amorphous In-Zn oxide (In:Zn = 1:3), O atom (neighbours Zn at 1.87 Å (which has 3 O), Zn at 2.00 Å (5 O), Zn at 2.01 Å (4 O), In at 2.26 Å (6 O); 3.16 Å from the defect) at an O vacancy (charge 0; the missing O was bonded to 1 In and 3 Zn; nearest metals Zn at 1.7 Å, Zn at 1.8 Å, In at 2.0 Å, Zn at 2.4 Å and In at 3.3 Å) by LAK on r²SCAN geometries (remark: such values missed their lab check; a learned potential made the glass) => ¹⁷O quadrupole coupling C_Q (eQV_zz/h) -2.56 MHz, asymmetry parameter of the nuclear quadrupole interaction 0.38
4H-SiC in P63mc, interstitial Fe, in the lowest form on its migration path by DFT-PBEsol (remark: a rival form or path lies close; the supercell may bias an open shell's anisotropy; not checked against measurements) => lowest eigenvalue of the elastic dipole tensor in charge state 0 (positive for lattice expansion) 11.4 eV, median of the three elastic dipole tensor eigenvalues for the defect with charge 0 (positive when the crystal tends to expand) 13.4 eV, largest principal value of the elastic dipole tensor in charge state 0 (positive for lattice expansion) 13.4 eV